Calculated properties

Crystal  Theory  γ_int [J m-2]
PdBi2 on 6H-SiC(000-1)  DFT (r2SCAN)  1.08